{"compound": "hexagonal Ni2B", "space_group": "P6_3/mmc", "method": "LDA", "mean density of states in a window of roughly ±0.4 eV centred on EF [states/eV per atom]": 0.594}
{"compound": "hexagonal NiBaS3", "space_group": "P6_3/mmc", "method": "r2SCAN+rVV10", "remark": "doubtful: the average over energy may be far from the value at the Fermi level itself, and can even change the other way", "mean density of states in a window of roughly ±0.4 eV centred on EF [states/eV per atom]": 0.362}
{"compound": "orthorhombic AuPd3Ni2", "space_group": "Cmmm", "method": "GAM", "mean density of states in a window of roughly ±0.4 eV centred on EF [states/eV per atom]": 1.380, "spin polarisation in the vicinity of the Fermi level [%]": -67.60, "largest single-site spin moment (m_max) [μB]": 0.829}
{"compound": "monoclinic RhIrGe2", "space_group": "P2_1/c", "system": "2/2 superlattice", "method": "r²SCAN", "mean density of states in a window of roughly ±0.4 eV centred on EF [states/eV per atom]": 0.471}
{"compound": "trigonal ZnAuPt2Sr2Ba2", "space_group": "P3m1", "system": "4/4 superlattice", "method": "PBEsol", "remark": "doubtful: differences from other cells or methods may come from unequal k-meshes, smearings or other settings", "mean density of states in a window of roughly ±0.4 eV centred on EF [states/eV per atom]": 0.699}
{"compound": "orthorhombic Cu5RhMoTa", "space_group": "Amm2", "system": "1/1 superlattice", "method": "r²SCAN", "mean density of states in a window of roughly ±0.4 eV centred on EF [states/eV per atom]": 0.724}
{"compound": "orthorhombic PdNiCo2Hf4", "space_group": "Pmm2", "system": "1/1 superlattice", "method": "LAK", "mean density of states in a window of roughly ±0.4 eV centred on EF [states/eV per atom]": 0.681}
{"compound": "orthorhombic VTaTiZrN2", "space_group": "Pma2", "system": "2/2 superlattice", "method": "LDA", "mean density of states in a window of roughly ±0.4 eV centred on EF [states/eV per atom]": 0.501}
{"compound": "tetragonal WVLa2N4", "space_group": "P4/mmm", "system": "1/1 superlattice", "method": "optB88-vdW", "mean density of states in a window of roughly ±0.4 eV centred on EF [states/eV per atom]": 0.353}
{"compound": "tetragonal In2AuCuPt4", "space_group": "P4/nmm", "system": "2/2 superlattice", "method": "r²SCAN", "mean density of states in a window of roughly ±0.4 eV centred on EF [states/eV per atom]": 0.291}
{"compound": "ZrTiSeTe3", "space_group": "Pm", "method": "LDA", "mean density of states in a window of roughly ±0.4 eV centred on EF [states/eV per atom]": 0.449}
{"compound": "SrRh2B2", "space_group": "Fddd", "method": "PBEsol", "mean density of states in a window of roughly ±0.4 eV centred on EF [states/eV per atom]": 0.242}
{"compound": "tetragonal IrRh3", "space_group": "I4/mmm", "method": "LDA (VWN)", "mean density of states in a window of roughly ±0.4 eV centred on EF [states/eV per atom]": 1.247}
{"compound": "BaSrNi2S6", "space_group": "P-3m1", "system": "2 + 2 superlattice", "method": "OFR2", "mean density of states in a window of roughly ±0.4 eV centred on EF [states/eV per atom]": 0.433}
{"compound": "hexagonal YSiGe", "space_group": "P6/mmm", "system": "2/2 superlattice", "method": "r²SCAN", "mean density of states in a window of roughly ±0.4 eV centred on EF [states/eV per atom]": 0.487}
{"compound": "rhombohedral NbB2", "space_group": "R-3m", "method": "HSE06", "mean density of states in a window of roughly ±0.4 eV centred on EF [states/eV per atom]": 0.114}